Simulation summary

* cubic cobalt (Co) [Fm$\bar{3}$m, #225], N atom adsorption on the (111) surface, unreconstructed stepped (332), B-step geometry (close-packed, triangular microfacet), terraces of 11.3 Å, N adsorbed at the step at one per 7.3 Å, bonded Co: 1 on the terrace, 1 at the step edge, 2 at the step foot: r²SCAN+rVV10 on rescaled PBEsol geometries (remark: not checked against measurements; a single point with large forces left, so relaxing it would change the energy) energy relative to the most stable terrace site -0.17 eV
* Mo [Im-3m], adsorbed atomic S on the (110) surface, unreconstructed, with the step along [1-11], on the vicinal (5 4 -1) surface with terraces 11.5 Å wide, one S per 8.1 Å of step, with S at the step, bonded to 1 Mo of the terrace, 1 Mo of the step's edge and 2 Mo of the step's foot: r²SCAN+rVV10 on rescaled PBEsol geometries (remark: not checked against measurements) energy relative to the most stable terrace site 0.17 eV